formula & system & functional & remark & quadrupole coupling C_Q of ¹⁷O [MHz] & field-gradient asymmetry η \\
\hline
amorphous In-Ga oxide (In:Ga = 2:1) & O atom (bonded to 3 In and 1 Ga; to 2 In and 1 Ga without the defect; 2.70 Å from the defect) at an O vacancy holding two H (charge +2; as one H on metal and a hydroxyl; the missing O was bonded to 3 In and 1 Ga; nearest metals In at 2.1 Å, Ga at 2.1 Å, In at 2.4 Å, In at 2.6 Å and In at 3.3 Å) & DFT (r2SCAN) & such values missed their lab check; a learned potential made the glass & 3.25 & 0.37 \\